According to DFT-r2SCAN, orthorhombic CaCu6Al6 (Immm) has a permittivity at 633 nm (ε1) of -4.2 and a permittivity at 633 nm (ε2) of 19. At the DFT-r2SCAN level, hexagonal Ti5Cu (P-62m) shows a permittivity at 633 nm (ε1) of -3.4 and a permittivity at 633 nm (ε2) of 29. At the DFT-r2SCAN level, Zn4GaAl5 (C2/m) shows a permittivity at 633 nm (ε1) of -49 and a permittivity at 633 nm (ε2) of 18. At the DFT-r2SCAN level, ZrNi9Sn2 (P4/mmm) shows a permittivity at 633 nm (ε1) of -9.4 and a permittivity at 633 nm (ε2) of 23. At the DFT-r2SCAN level, ThRuGa2 (P21/m) shows a permittivity at 633 nm (ε1) of 9.2 and a permittivity at 633 nm (ε2) of 26. At the DFT-r2SCAN level, orthorhombic Y6Ru5Ag (Immm) shows a permittivity at 633 nm (ε1) of -4.0 and a permittivity at 633 nm (ε2) of 12. According to DFT-r2SCAN, tetragonal Ta2NbIn (P4/mmm) has a permittivity at 633 nm (ε1) of 4.5 and a permittivity at 633 nm (ε2) of 26. At the DFT-r2SCAN level, monoclinic La8Mg2Al (C2/m) shows a permittivity at 633 nm (ε1) of -12 and a permittivity at 633 nm (ε2) of 24.